According to MACE-MPA-0 (machine-learned potential), FePTe (001) (P2$_1$/c, monoclinic) (13.7 Å thick) has a γ$_{surf}$ of 0.80 J m-2.
According to MACE-MPA-0 (machine-learned potential), CeNiZn (10-10) (P-62m, hexagonal) (11.9 Å thick) has a γ$_{surf}$ of 1.26 J m-2.
At the SevenNet-l3i5 (machine-learned potential) level, the (001) surface of thallium carbonate (Tl$_2$CO$_3$) (C2/m, monoclinic) (12.8 Å thick) shows a γ$_{surf}$ of 0.07 J m-2.
At the r2SCAN+rVV10 level, the (110) surface of Pd4Cu5 (I4/mmm) (5.7 Å film) shows a γ$_{surf}$ of 2.00 J m-2.
At the DFT-r2SCAN level, the (100) surface of Sc4SbTe3 (I4/mmm) (8.7 Å film) shows a γ$_{surf}$ of 0.42 J m-2.
According to HSE12s, double perovskite lanthanum zinc titanate (010) (11.2 Å thick) (remark: doubtful: it includes the strain energy of another functional's geometry) has a γ$_{surf}$ of 1.12 J m-2.
According to DFT-HSE06, Mg$_2$In$_7$ (0001) (P-31m, trigonal) (14.4 Å thick) (remark: doubtful: it includes the strain energy of another functional's geometry) has a γ$_{surf}$ of 0.44 J m-2.
At the TM level, the (010) surface of ZrMoGe (Pnma) (7.1 Å film) (remark: doubtful: it includes the strain energy of another functional's geometry) shows a γ$_{surf}$ of 2.65 J m-2.
According to vdW-DF2, the (11-20) surface of La2PdNiSb2 (P-6m2) (6.7 Å film) (remark: doubtful: it includes the strain energy of another functional's geometry) has a γ$_{surf}$ of 0.86 J m-2.
According to TM, YbGa$_2$Al$_2$ (100) (I4/mmm, tetragonal) (4.1 Å thick) (remark: doubtful: the cell isn't fully relaxed) has a γ$_{surf}$ of 1.24 J m-2.
According to PET-OMat-S (machine-learned potential), Cr$_5$Al (101) (P4/mmm, tetragonal) (5.5 Å thick) has a γ$_{surf}$ of 2.84 J m-2.
According to SG4, ScAu$_5$ (10-10) (P-62m, hexagonal) (13.0 Å thick) (remark: doubtful: it includes the strain energy of another functional's geometry) has a γ$_{surf}$ of 1.25 J m-2.
At the DFT-r2SCAN level, Sc$_2$InN$_3$ (100) (Pmmn, orthorhombic) (9.6 Å thick) shows a γ$_{surf}$ of 2.46 J m-2.
At the PET-OMat-S (machine-learned potential) level, the (010) surface of BaYCuSe3 (P21/m) (6.1 Å film) shows a γ$_{surf}$ of 0.64 J m-2.
According to DFT-HSE06, BaIr$_8$P$_4$ (110) (I4/m, tetragonal) (22.0 Å thick) (remark: doubtful: it includes the strain energy of another functional's geometry) has a γ$_{surf}$ of 1.95 J m-2.
At the DFT-PBEsol level, Hf$_2$Ta$_3$VC$_6$ (100) (C2/m, monoclinic) (14.1 Å thick) shows a γ$_{surf}$ of 3.76 J m-2.